First-principles data

Q: What does PBEsol on r2SCAN+rVV10 geometries give for a shorted capacitor of polar (Pca21) HfO2 (111) between Co(0001) electrodes (6 cation planes thick, hcp Co strained to fit the film, abrupt single-domain model, polarization counted from cubic fluorite) (remark: not checked against measurements; an electrode reconstructed)?
A: The internal electric field along the film normal (positive along the polarization) is 0.6 MV/cm.

Q: What does r2SCAN+rVV10 give for a shorted capacitor of polar (Pca21) HfO2 (001) between Ti-ended TiN(111) electrodes (8 cation planes thick, rock-salt TiN strained to fit the film, abrupt single-domain model, polarization counted from cubic fluorite, with 1/2 O removed for each outermost cation at its top interface, polarized toward the top interface) (remark: not checked against measurements)?
A: The internal electric field along the film normal (positive along the polarization) is -3.8 MV/cm.

Task: estimate the PBEsol on r2SCAN+rVV10 geometries result for a short-circuited capacitor of orthorhombic Pca2_1 Hf$_{0.5}$Zr$_{0.5}$O$_{2}$(001) with NbN(001) electrodes (8 cation planes thick, ordered alloy, rock-salt NbN strained to fit the film, abrupt single-domain model, polarization counted from cubic fluorite) (remark: not checked against measurements; the electrode is strained by up to 6.6%; the film became distorted at an interface).
Answer: internal electric field along the film normal (positive along the polarization) -6.1 MV/cm

Task: estimate the r2SCAN+rVV10 result for a wurtzite Zn$_{0.67}$Mg$_{0.33}$O(0001) film sandwiched between two Pd(111) electrodes under short-circuit boundary conditions (8 cation planes thick, ordered alloy with zigzag chains of the rarer cation, fcc Pd strained to fit the film, abrupt single-domain model) (remark: not checked against measurements; sensitive to spin).
Answer: internal electric field along the film normal (positive along the polarization) 0.8 MV/cm

Q: What does PBEsol on r2SCAN+rVV10 geometries give for a shorted capacitor of wurtzite Zn0.67Mg0.33O (0001) between Zr-ended ZrN(111) electrodes (8 cation planes thick, ordered alloy with zigzag chains of the rarer cation, rock-salt ZrN strained to fit the film, single domain) (remark: not checked against measurements; an interface reacted; carriers spilled into the film in r2SCAN+rVV10, so barriers and fields reflect a pinned band edge, not the interface)?
A: The internal electric field along the film normal (positive along the polarization) is -3.4 MV/cm.

Q: What does LDA on r2SCAN+rVV10 geometries give for ferroelectric orthorhombic (Pca2_1) Hf$_{0.5}$Zr$_{0.5}$O$_{2}$(111) sandwiched between short-circuited Pt(111) electrodes (6 cation planes thick, ordered alloy, fcc Pt strained to fit the film, abrupt single-domain model, polarization counted from cubic fluorite, with Y in place of all the outermost cations and 1/2 O removed for each outermost cation at its top interface, polarized toward the top interface) (remark: not checked against measurements; an electrode reconstructed)?
A: The internal electric field along the film normal (positive along the polarization) is 2.1 MV/cm.

Q: What does RPBE on r2SCAN+rVV10 geometries give for a wurtzite Al$_{0.67}$Sc$_{0.33}$N(0001) film sandwiched between two Mo(110) electrodes under short-circuit boundary conditions (8 cation planes thick, ordered alloy with zigzag chains of the rarer cation, bcc Mo strained to fit the film, abrupt single-domain model, with Al in place of the metal of the electrode's first plane at its top interface, polarized toward the top interface) (remark: not checked against measurements; an electrode reconstructed)?
A: The internal electric field along the film normal (positive along the polarization) is 1.7 MV/cm.

Task: estimate the r2SCAN+rVV10 result for a ferroelectric Pca2_1 Hf$_{0.5}$Zr$_{0.5}$O$_{2}$(001) film sandwiched between O-terminated RuO$_{2}$(100) electrodes under short-circuit conditions (8 cation planes thick, ordered alloy, rutile RuO2 strained to fit the film, abrupt single-domain model, polarization counted from cubic fluorite, with 1/2 O removed and 1/2 F added for each outermost cation at its top interface, polarized toward the top interface) (remark: not checked against measurements; an electrode reconstructed).
Answer: internal electric field along the film normal (positive along the polarization) -7.9 MV/cm

Task: estimate the LDA on r2SCAN+rVV10 geometries result for a polar o-phase (Pca21) Hf$_{0.5}$Zr$_{0.5}$O$_{2}$ (001) layer between two grounded Si-terminated MoSi$_{2}$ (001) contacts (8 cation planes thick, ordered alloy, tetragonal MoSi2 strained to fit the film, abrupt single-domain model, polarization counted from cubic fluorite) (remark: not checked against measurements).
Answer: internal electric field along the film normal (positive along the polarization) 5.2 MV/cm

Q: What does LDA on r2SCAN+rVV10 geometries give for a shorted FeCAP made of (111)-oriented Pca21 Hf$_{0.5}$Zr$_{0.5}$O$_{2}$ and Ru(0001) electrodes (6 cation planes thick, ordered alloy, hcp Ru strained to fit the film, abrupt single-domain model, polarization counted from cubic fluorite, with Nb in place of the metal of the electrode's first plane at its top interface, polarized away from the top interface) (remark: not checked against measurements)?
A: The internal electric field along the film normal (positive along the polarization) is 6.3 MV/cm.

Q: What does PBEsol on r2SCAN+rVV10 geometries give for a shorted capacitor of wurtzite Al0.67Sc0.33N (0001) between Ti-ended TiN(111) electrodes (8 cation planes thick, ordered alloy with zigzag chains of the rarer cation, rock-salt TiN strained to fit the film, single domain, with Y in place of all the outermost cations at its top interface, polarized away from the top interface) (remark: not checked against measurements; the electrode is strained by up to 5.6%; carriers spilled into the film in r2SCAN+rVV10, so barriers and fields reflect a pinned band edge, not the interface)?
A: The internal electric field along the film normal (positive along the polarization) is 13.4 MV/cm.

Task: estimate the r2SCAN+rVV10 result for a ferroelectric Pca2_1 Hf$_{0.5}$Zr$_{0.5}$O$_{2}$(001) film sandwiched between Ti-terminated TiN(111) electrodes under short-circuit conditions (8 cation planes thick, ordered alloy, rock-salt TiN strained to fit the film, abrupt single-domain model, polarization counted from cubic fluorite, with 1/2 O removed for each outermost cation at its top interface, polarized toward the top interface) (remark: not checked against measurements; the film became distorted at an interface).
Answer: internal electric field along the film normal (positive along the polarization) -3.0 MV/cm

Task: estimate the TASK on r2SCAN+rVV10 geometries result for a shorted FeCAP made of (001)-oriented Pca21 HfO$_{2}$ and W(110) electrodes (8 cation planes thick, bcc W strained to fit the film, abrupt single-domain model, polarization counted from cubic fluorite, with 1/2 H added for each outermost cation at its top interface, polarized away from the top interface) (remark: not checked against measurements).
Answer: internal electric field along the film normal (positive along the polarization) 1.9 MV/cm

Task: estimate the r2SCAN+rVV10 result for a shorted FeCAP made of (001)-oriented Pca21 ZrO$_{2}$ and Mo(110) electrodes (8 cation planes thick, bcc Mo strained to fit the film, abrupt single-domain model, polarization counted from cubic fluorite, with 1/2 N added for each outermost cation at its top interface, polarized toward the top interface) (remark: not checked against measurements).
Answer: internal electric field along the film normal (positive along the polarization) -3.0 MV/cm

Task: estimate the TASK on r2SCAN+rVV10 geometries result for a wurtzite AlN(0001) film sandwiched between two Pt(111) electrodes under short-circuit boundary conditions (8 cation planes thick, fcc Pt strained to fit the film, abrupt single-domain model, with 2/3 N added for each outermost cation at its top interface, polarized toward the top interface) (remark: not checked against measurements; an electrode reconstructed).
Answer: internal electric field along the film normal (positive along the polarization) -1.5 MV/cm

Q: What does LDA on r2SCAN+rVV10 geometries give for a shorted Hf$_{0.5}$Zr$_{0.5}$O$_{2}$ FeCAP (Pca21 phase, (001) orientation) with RuAl(110) on both sides (8 cation planes thick, ordered alloy, CsCl-type RuAl strained to fit the film, abrupt single-domain model, polarization counted from cubic fluorite, with 1 O removed for each outermost cation at its top interface, polarized away from the top interface) (remark: not checked against measurements)?
A: The internal electric field along the film normal (positive along the polarization) is 1.6 MV/cm.

Q: What does PBEsol on r2SCAN+rVV10 geometries give for a shorted capacitor of polar (Pca21) Hf0.5Zr0.5O2 (001) between Zr-ended ZrB2(0001) electrodes (8 cation planes thick, ordered alloy, AlB2-type ZrB2 strained to fit the film, abrupt single-domain model, polarization counted from cubic fluorite) (remark: not checked against measurements; the film became distorted at an interface)?
A: The internal electric field along the film normal (positive along the polarization) is -3.6 MV/cm.

Q: What does PBEsol on r2SCAN+rVV10 geometries give for a short-circuited capacitor of tetragonal P4mm PbTiO$_{3}$ (001) between a SrO-terminated SrRuO$_{3}$(001) bottom electrode and an Al(001) top electrode (17 cation planes thick, ending in TiO2, cubic perovskite SrRuO3 and fcc Al strained to fit the film, abrupt single-domain model, polarized away from the top interface, reached by spontaneous reversal from the opposite polarity) (remark: not checked against measurements; an electrode reconstructed; carriers spilled into the film in r2SCAN+rVV10, so barriers and fields reflect a pinned band edge, not the interface)?
A: The internal electric field along the film normal (positive along the polarization) is 0.0 MV/cm.

Task: estimate the LDA on r2SCAN+rVV10 geometries result for a shorted FeCAP made of (111)-oriented Pca21 HfO$_{2}$ and Ru(0001) electrodes (6 cation planes thick, hcp Ru strained to fit the film, abrupt single-domain model, polarization counted from cubic fluorite, with 1 O removed for each outermost cation at its top interface, polarized toward the top interface) (remark: not checked against measurements).
Answer: internal electric field along the film normal (positive along the polarization) -2.1 MV/cm

Task: estimate the r2SCAN+rVV10 result for a wurtzite Al$_{0.75}$Y$_{0.25}$N(0001) film sandwiched between two W(110) electrodes under short-circuit boundary conditions (8 cation planes thick, ordered alloy with zigzag chains of the rarer cation, bcc W strained to fit the film, single domain) (remark: not checked against measurements; the electrode is strained by up to 5.4%; an interface reacted).
Answer: internal electric field along the film normal (positive along the polarization) 4.7 MV/cm

Task: estimate the PBEsol on r2SCAN+rVV10 geometries result for a shorted capacitor of tetragonal (P4mm) BaTiO3 (001) on SrO-ended SrRuO3(001) and under Ag(001) (17 cation planes thick, ending in TiO2, cubic perovskite SrRuO3 and fcc Ag strained to fit the film, abrupt single-domain model, polarized away from the top interface, reached by spontaneous reversal from the opposite polarity) (remark: not checked against measurements; sensitive to spin; carriers spilled into the film in r2SCAN+rVV10, so barriers and fields reflect a pinned band edge, not the interface).
Answer: internal electric field along the film normal (positive along the polarization) 0.2 MV/cm